Calculated properties

1. monoclinic BiTaO3S (P2_1/m): PBE mass per unit volume 7.36 g/cm3, energy above the lowest-energy combination of other phases 53 meV per atom, E_coh 5.74 eV/atom
2. rhombohedral Li8SnAs (R-3m): PBE mass per unit volume 2.49 g/cm3, E_coh 2.30 eV/atom, N(EF) 0.31 per eV per atom
3. rhombohedral NaCu4S4 (R-3m): r2SCAN mass per unit volume 4.43 g/cm3, E_coh 3.63 eV/atom, N(EF) 0.251 per eV per atom
4. orthorhombic antimony sesquioxide (Iba2): r2SCAN+D4 mass per unit volume 5.83 g/cm3, energy above the lowest-energy combination of other phases 21 meV per atom [measured: Sb2O3 (valentinite, Pccn): density 5.7 g/cm³]
5. orthorhombic lithium magnesium nitride (Pnma): r2SCAN+rVV10 mass per unit volume 2.44 g/cm3, energy above the lowest-energy combination of other phases -64 meV per atom, E_coh 3.55 eV/atom [measured: LiMgN (antifluorite type): density 2.41 g/cm³]
6. tetragonal Sr2GaRuO6 (P4/mmm): r2SCAN mass per unit volume 6.16 g/cm3, E_coh 5.25 eV/atom
7. cubic stannous sulfide (P2_13): r2SCAN mass per unit volume 4.53 g/cm3, E_coh 3.56 eV/atom [measured: SnS (Pnma): density 5.08 g/cm³ (288 to 298 K), cohesive energy 682 kJ/mol (heats of formation)]
8. orthorhombic K3Mg2Ti2F13 (Immm): r2SCAN+U mass per unit volume 2.94 g/cm3, energy above the lowest-energy combination of other phases 28 meV per atom